Computed values

compound & system & functional & remark & result \\
\hline
iodine-doped cubic ZnS (space group F-43m), 3.12% S-site substitution, 8.0×10²⁰ cm⁻³ & periodic neutral impurities, r2SCAN lattice of the undoped host, spin-orbit coupling neglected & HSE06 on r2SCAN geometries & not checked against measurements & scattering potential of the dopant for conduction electrons (product of cell volume and r.m.s. matrix element, wave vector change 0.58 Å⁻¹, 1.17 eV from the band edge) 90 eV Å³ \\
wurtzite CdS, space group P6₃mc (No. 186), doped with Ga at 1.39% of the Cd sites (2.8×10^20 cm^-3) & non-SOC calculation, ordered array of charge-neutral dopants, undoped r2SCAN+rVV10 cell parameters & LAK on r2SCAN geometries & not checked against measurements & scattering potential of the dopant for conduction electrons (product of cell volume and r.m.s. matrix element, wave vector change 0.31 Å⁻¹, 0.46 eV from the band edge) 210 eV Å³ \\
GaN:Hf (P63mc, [Hf] = 1.2×10²¹ cm⁻³, 2.78% of Ga sites) & periodic neutral impurities, r2SCAN lattice of the undoped host, spin-orbit coupling neglected & HSE06 on r2SCAN geometries & not checked against measurements & scattering potential of the dopant for conduction electrons (product of cell volume and r.m.s. matrix element, wave vector change 0.61 Å⁻¹, 1.21 eV from the band edge) 27 eV Å³ \\
strontium-doped R3m InGaZnO$_4$ with a dopant concentration of 1.4×10²¹ cm⁻³ (11.1% of the zinc sites) & Ga and Zn ordered into separate layers, periodic impurities in the neutral charge state, lattice vectors from r2SCAN before doping, SOC off & r²SCAN & not checked against measurements & scattering potential of the dopant for conduction electrons (product of cell volume and r.m.s. matrix element, wave vector change 0.73 Å⁻¹, 1.51 eV from the band edge) 22 eV Å³ \\
α-Ga$_2$O$_3$ (R-3c) with Ce at 3.12% of the Ga positions and a dopant density of 1.3 × 10²¹ /cm³ & periodic neutral impurities, r2SCAN lattice of the undoped host, spin-orbit coupling neglected & HSE06 on r2SCAN geometries & not checked against measurements & scattering potential of the dopant for conduction electrons (product of cell volume and r.m.s. matrix element, wave vector change 0.70 Å⁻¹, 1.31 eV from the band edge) 59 eV Å³ \\
anatase TiO$_2$:Cl (I41/amd) with Cl_O on 0.781% of O sites, 4.6×10²⁰ cm⁻³ & periodic charge-neutral dopants, lattice of the undoped crystal from r2SCAN, site point group m, no spin-orbit coupling & r²SCAN & not checked against measurements; another form is close in energy, and other methods may prefer it & scattering potential of the dopant for conduction electrons (product of cell volume and r.m.s. matrix element, wave vector change 0.66 Å⁻¹, 0.12 eV from the band edge) 30 eV Å³ \\
MgZnO2 (Pmc21) with Ge on 6.25% of the Mg sites (1.3×10²¹ cm⁻³) & ordered alloy, periodic array of neutral dopants, at the undoped r2SCAN lattice, no spin-orbit coupling & TASK on r2SCAN geometries & not checked against measurements & scattering potential of the dopant for conduction electrons (product of cell volume and r.m.s. matrix element, wave vector change 0.74 Å⁻¹, 1.26 eV from the band edge) 200 eV Å³ \\
Zn$_2$SnO$_4$ (P$_{4122}$) with 6.25% Sb substitution for Zn (1.5×10²¹ cm⁻³) & neutral dopants periodically arranged on sites of symmetry 2 with 4-fold oxygen coordination, undoped lattice constants from r2SCAN, SOC omitted & TASK on r2SCAN geometries & not checked against measurements & scattering potential of the dopant for conduction electrons (product of cell volume and r.m.s. matrix element, wave vector change 0.81 Å⁻¹, 1.69 eV from the band edge) 150 eV Å³ \\
tellurium-doped GaP (F-43m) with a dopant concentration of 3.9×10²⁰ atoms/cm³ (1.56% of the phosphorus replaced) & periodic neutral impurities, r2SCAN lattice of the undoped host, spin-orbit coupling neglected & r²SCAN & not checked against measurements & scattering potential of the dopant for conduction electrons (product of cell volume and r.m.s. matrix element, wave vector change 1.15 Å⁻¹, 0.03 eV from the band edge) 120 eV Å³ \\
aluminum-doped CdTe (F-43m) with a dopant concentration of 2.3×10²⁰ atoms/cm³ (1.56% of the cadmium replaced) & non-SOC calculation, ordered array of charge-neutral dopants, undoped r2SCAN+rVV10 cell parameters & LAK on r2SCAN geometries & not checked against measurements & scattering potential of the dopant for conduction electrons (product of cell volume and r.m.s. matrix element, wave vector change 0.42 Å⁻¹, 0.82 eV from the band edge) 180 eV Å³ \\